skippenite (Bi2Se2Te) (space group R-3m) (+3.6% uniaxial strain along [0001], other dimensions held) was studied in rev-vdW-DF2, where its median energy of the optical transitions equals 2.084 eV, its energy relative to the unstrained cell equals 4.060 meV/atom and its uniaxial stress, positive in tension equals 1.055 GPa.

Hg2Be2S3Te (space group #8) was studied in DFT-PBEsol, where its median energy of the optical transitions equals 4.594 eV.

Within DFT (r2SCAN), cubic ZnO2 (+2% uniaxial strain along [110]) is found to have a median energy of the optical transitions of 9.991 eV, an energy relative to the unstrained cell of 2.115 meV/atom and a uniaxial stress, positive in tension of 3.520 GPa.

NaGaAsH (space group P63mc) was studied in HSE06+BSE, where its median energy of the optical transitions equals 3.954 eV.

Within DFT-PBEsol, HfTiGe2O8 (space group #82) (+1.6% biaxial strain in the (001) plane) is found to have a median energy of the optical transitions of 6.909 eV, an energy relative to the unstrained cell of 7.273 meV/atom and a mean in-plane stress, positive in tension of 7.630 GPa.

CuNbO3 (space group #14) (+2% biaxial strain in the (001) plane, other dimensions held) was studied in DFT (r2SCAN), where its median energy of the optical transitions equals 3.411 eV, its energy relative to the unstrained cell equals 10.31 meV/atom and its mean in-plane stress, positive in tension equals 7.429 GPa.

SrPbZn2Cl8 (space group #82) (on the lattice of SrCaZn2Cl8) was studied in DFT (r2SCAN), where its median energy of the optical transitions equals 9.217 eV.

TlVF8 (space group #38) (on the lattice of TlNbF8) was studied in DFT-PBEsol, where its median energy of the optical transitions equals 5.402 eV.

Within DFT-PBEsol, CdTiBr6 (space group #148) is found to have a median energy of the optical transitions of 3.376 eV.

Pb4GaTaO8 (space group Cmmm) (on the lattice of Ba4GaTaO8) was studied in DFT (r2SCAN), where its median energy of the optical transitions equals 5.712 eV.

Within Hartree-Fock, BaLa2PdO5 (space group #127) is found to have a median energy of the optical transitions of 19.43 eV.

Within DFT (r2SCAN), InGa6P4Sb3 (space group Cm) is found to have a median energy of the optical transitions of 3.825 eV.

Within TASK, In2Al6Sb5As3 (space group P3m1) (-0.5% biaxial strain in the (0001) plane) is found to have a median energy of the optical transitions of 4.905 eV.

Within Hartree-Fock, ZnTe (space group #136) (+1.5% shear strain between [110] and [001]) is found to have a median energy of the optical transitions of 11.49 eV.

Within DFT (r2SCAN), Cs2TlCl5 (space group #107) is found to have a median energy of the optical transitions of 9.426 eV.

BaSiO3 (space group P212121) was studied in DFT-PBEsol, where its median energy of the optical transitions equals 10.73 eV.